Formula, System, Theory, Remark, Smallest bonded Mo–Mo distance [angstrom], max. Mo-Mo bond distance [angstrom], Substrate–adsorbate bond distance d(Mo–S) [angstrom]
clean (110) surface of molybdenum, "surface Mo atom (bonded to 10 Mo, and to S of the adsorbate; level with the adsorbate-free surface's top heavy atom) beside intact adsorbed SO2, adsorption density 0.89 nm⁻²", r²SCAN+rVV10, "at best metastable, as a reacted form is lower", 2.66, 3.25, 2.41